Calculated properties

Crystal, Space group, Functional, Result, measured
Li4AlAsO6, C2, r²SCAN shifted to the HSE06 gap, RI (long-wavelength limit) 1.74; electronic dielectric constant 3.04; n at 589 nm 1.76; optical anisotropy Δn in the long-wavelength limit 0.027; birefringence at a wavelength of 589 nm 0.028; Abbe number (ν_d) 66, -
Tl₂CaGeBr₆, R3, r²SCAN+rVV10 shifted to the HSE06 gap, RI (long-wavelength limit) 2.10; electronic dielectric constant 4.43; n at 589 nm 2.20; optical anisotropy Δn in the long-wavelength limit 0.049; birefringence at a wavelength of 589 nm 0.054; Abbe number (ν_d) 16, -
FrAs₄O₆At, P6/mmm, r²SCAN+rVV10 shifted to the HSE06 gap, RI (long-wavelength limit) 2.11; electronic dielectric constant 4.44; n at 589 nm 2.20; optical anisotropy Δn in the long-wavelength limit 0.155; birefringence at a wavelength of 589 nm 0.190; Abbe number (ν_d) 16, -
InSe₃, P1, r²SCAN+rVV10 shifted to the HSE06 gap, RI (long-wavelength limit) 3.00; electronic dielectric constant 8.97; n at 589 nm 3.37; optical anisotropy Δn in the long-wavelength limit 0.342; birefringence at a wavelength of 589 nm 0.794; direct-transition absorption onset at α = 1 × 10⁴ cm⁻¹ 1.00 eV, -
Rb2Na2CeO4, C2/m, r²SCAN shifted to the HSE06 gap, RI (long-wavelength limit) 1.79; electronic dielectric constant 3.21; n at 589 nm 1.85; optical anisotropy Δn in the long-wavelength limit 0.125; birefringence at a wavelength of 589 nm 0.146; Abbe number (ν_d) 19, -
FrSnBr3, Pm-3m, r²SCAN+rVV10 shifted to the HSE06 gap, RI (long-wavelength limit) 2.55; electronic dielectric constant 6.52; n at 589 nm 2.71; direct-transition absorption onset at α = 1 × 10⁴ cm⁻¹ 0.76 eV; calculated energy difference ΔE (absorption onset minus band gap) 0.04 eV; direct-transition absorption onset at α = 10 × 10⁴ cm⁻¹ 1.88 eV, -
TiOF₂, C222₁, r²SCAN shifted to the HSE06 gap, RI (long-wavelength limit) 1.88; electronic dielectric constant 3.53; n at 589 nm 1.93; optical anisotropy Δn in the long-wavelength limit 0.120; birefringence at a wavelength of 589 nm 0.138; Abbe number (ν_d) 23, -
CaMg₂N₂, P3̄m1, r²SCAN shifted to the HSE06 gap, RI (long-wavelength limit) 2.20; electronic dielectric constant 4.85; n at 589 nm 2.31; optical anisotropy Δn in the long-wavelength limit 0.085; birefringence at a wavelength of 589 nm 0.098; Abbe number (ν_d) 15, -
Li2PbSiS4, I-42m, r²SCAN shifted to the HSE06 gap, RI (long-wavelength limit) 2.51; electronic dielectric constant 6.29; n at 589 nm 2.71; optical anisotropy Δn in the long-wavelength limit 0.014; birefringence at a wavelength of 589 nm 0.007; Abbe number (ν_d) 9.0, -
BiGeTe₃, P3̄1m, r²SCAN+rVV10 shifted to the HSE06 gap, RI (long-wavelength limit) 3.92; electronic dielectric constant 15.4; n at 589 nm 5.11; optical anisotropy Δn in the long-wavelength limit 0.174; birefringence at a wavelength of 589 nm 1.026; direct-transition absorption onset at α = 1 × 10⁴ cm⁻¹ 1.12 eV, -
Sc₃Am(BO₃)₄, C2, r²SCAN shifted to the HSE06 gap, RI (long-wavelength limit) 1.77; electronic dielectric constant 3.14; n at 589 nm 1.79; optical anisotropy Δn in the long-wavelength limit 0.062; birefringence at a wavelength of 589 nm 0.065; Abbe number (ν_d) 56, -
Na₂CaUCl₈, P2/m, r²SCAN+U shifted to the HSE06 gap, RI (long-wavelength limit) 1.67; electronic dielectric constant 2.78; n at 589 nm 1.69; optical anisotropy Δn in the long-wavelength limit 0.044; birefringence at a wavelength of 589 nm 0.049; Abbe number (ν_d) 35, -
C₄H₄N₂S₂, P2₁/c, r²SCAN+rVV10 shifted to the HSE06 gap, RI (long-wavelength limit) 2.01; electronic dielectric constant 4.05; n at 589 nm 2.13; optical anisotropy Δn in the long-wavelength limit 0.640; birefringence at a wavelength of 589 nm 0.788; Abbe number (ν_d) 10, -
La(SO₄)(OH), P2₁/c, r²SCAN shifted to the HSE06 gap, RI (long-wavelength limit) 1.69; electronic dielectric constant 2.86; n at 589 nm 1.70; optical anisotropy Δn in the long-wavelength limit 0.015; birefringence at a wavelength of 589 nm 0.016; Abbe number (ν_d) 76, -
Li₂Ca₃MgSi₂N₆, C2/m, r²SCAN shifted to the HSE06 gap, RI (long-wavelength limit) 2.08; electronic dielectric constant 4.32; n at 589 nm 2.14; optical anisotropy Δn in the long-wavelength limit 0.011; birefringence at a wavelength of 589 nm 0.016; Abbe number (ν_d) 26, -
NaI·2H2O, P-1, r²SCAN+rVV10 shifted to the HSE06 gap, RI (long-wavelength limit) 1.64; electronic dielectric constant 2.70; n at 589 nm 1.67; optical anisotropy Δn in the long-wavelength limit 0.028; birefringence at a wavelength of 589 nm 0.031; Abbe number (ν_d) 31, -
Ca₃SbP, C2/m, r²SCAN+rVV10 shifted to the HSE06 gap, RI (long-wavelength limit) 2.89; electronic dielectric constant 8.36; n at 589 nm 3.64; optical anisotropy Δn in the long-wavelength limit 0.046; birefringence at a wavelength of 589 nm 0.245; direct-transition absorption onset at α = 1 × 10⁴ cm⁻¹ 2.11 eV, -
KYS2, R-3m, r²SCAN+rVV10 shifted to the HSE06 gap, RI (long-wavelength limit) 2.14; electronic dielectric constant 4.56; n at 589 nm 2.23; optical anisotropy Δn in the long-wavelength limit 0.092; birefringence at a wavelength of 589 nm 0.114; Abbe number (ν_d) 17, -
In₂MoO₄(TeO₃)₂, P2₁/c, r²SCAN+rVV10 shifted to the HSE06 gap, RI (long-wavelength limit) 2.17; electronic dielectric constant 4.69; n at 589 nm 2.24; optical anisotropy Δn in the long-wavelength limit 0.150; birefringence at a wavelength of 589 nm 0.178; Abbe number (ν_d) 21, -
C13H20ClGaN2O2, P-1, r²SCAN+rVV10 shifted to the HSE06 gap, RI (long-wavelength limit) 1.73; electronic dielectric constant 2.99; n at 589 nm 1.78; optical anisotropy Δn in the long-wavelength limit 0.187; birefringence at a wavelength of 589 nm 0.243; Abbe number (ν_d) 19, -
CdZnS₂, I4̄2d, r²SCAN shifted to the HSE06 gap, RI (long-wavelength limit) 2.29; electronic dielectric constant 5.27; n at 589 nm 2.42; optical anisotropy Δn in the long-wavelength limit 0.018; birefringence at a wavelength of 589 nm 0.020; direct-transition absorption onset at α = 1 × 10⁴ cm⁻¹ 2.63 eV, -
triclinic WO₃, P1̄, r²SCAN shifted to the HSE06 gap, RI (long-wavelength limit) 2.28; electronic dielectric constant 5.18; n at 589 nm 2.38; optical anisotropy Δn in the long-wavelength limit 0.106; birefringence at a wavelength of 589 nm 0.142; Abbe number (ν_d) 16, "WO3 (P21/c): refractive index 2.5 (single crystal, 298 K, mean of principal indices, modified Chaulnes method), electronic permittivity 5 (300 K), size of the birefringence 0.42 (single crystal, 298 K, maximum birefringence, modified Chaulnes method)"
Fr₂RbCmCl₆, Fm3̄m, r²SCAN+rVV10 shifted to the HSE06 gap, RI (long-wavelength limit) 1.64; electronic dielectric constant 2.70; n at 589 nm 1.66; Abbe number (ν_d) 44; direct-transition absorption onset at α = 1 × 10⁴ cm⁻¹ 5.94 eV; calculated energy difference ΔE (absorption onset minus band gap) 0.24 eV, -
Y₆IrBr₁₀, P1̄, r²SCAN+rVV10 shifted to the HSE06 gap, RI (long-wavelength limit) 2.62; electronic dielectric constant 6.87; n at 589 nm 2.45; optical anisotropy Δn in the long-wavelength limit 0.291; birefringence at a wavelength of 589 nm 0.430; direct-transition absorption onset at α = 1 × 10⁴ cm⁻¹ 0.58 eV, -
stannite Cu₂HgGeS₄, I4̄2m, r²SCAN shifted to the HSE06 gap, RI (long-wavelength limit) 2.93; electronic dielectric constant 8.58; n at 589 nm 3.15; optical anisotropy Δn in the long-wavelength limit 0.076; birefringence at a wavelength of 589 nm 0.051; direct-transition absorption onset at α = 1 × 10⁴ cm⁻¹ 1.11 eV, -
BaV₈O₂₁, P1̄, r²SCAN shifted to the HSE06 gap, RI (long-wavelength limit) 2.24; electronic dielectric constant 5.03; n at 589 nm 2.37; optical anisotropy Δn in the long-wavelength limit 0.107; birefringence at a wavelength of 589 nm 0.160; direct-transition absorption onset at α = 1 × 10⁴ cm⁻¹ 2.95 eV, -
Ba₂CaRe₂N₆, C2/m, r²SCAN shifted to the HSE06 gap, RI (long-wavelength limit) 2.31; electronic dielectric constant 5.32; n at 589 nm 2.42; optical anisotropy Δn in the long-wavelength limit 0.291; birefringence at a wavelength of 589 nm 0.319; Abbe number (ν_d) 14, -
C19H15NO4, P-1, r²SCAN+rVV10 shifted to the HSE06 gap, RI (long-wavelength limit) 1.82; electronic dielectric constant 3.30; n at 589 nm 1.87; optical anisotropy Δn in the long-wavelength limit 0.407; birefringence at a wavelength of 589 nm 0.478; Abbe number (ν_d) 18, -
Hf₁₅SiO₃₂, P1, r²SCAN shifted to the HSE06 gap, RI (long-wavelength limit) 2.06; electronic dielectric constant 4.24; n at 589 nm 2.09; optical anisotropy Δn in the long-wavelength limit 0.057; birefringence at a wavelength of 589 nm 0.060; Abbe number (ν_d) 51, -
MgZn2O3, Cc, r²SCAN shifted to the HSE06 gap, RI (long-wavelength limit) 1.83; electronic dielectric constant 3.34; n at 589 nm 1.88; optical anisotropy Δn in the long-wavelength limit 0.004; birefringence at a wavelength of 589 nm 0.005; Abbe number (ν_d) 20, -
Cs₂MnI₄, P2₁/m, r²SCAN+U+rVV10 shifted to the HSE06 gap, RI (long-wavelength limit) 1.84; electronic dielectric constant 3.37; n at 589 nm 1.88; optical anisotropy Δn in the long-wavelength limit 0.011; birefringence at a wavelength of 589 nm 0.010; Abbe number (ν_d) 24, -
Zr3(AsO4)4(O2)2, P-1, r²SCAN shifted to the HSE06 gap, RI (long-wavelength limit) 1.68; electronic dielectric constant 2.82; n at 589 nm 1.70; optical anisotropy Δn in the long-wavelength limit 0.067; birefringence at a wavelength of 589 nm 0.070; Abbe number (ν_d) 33, -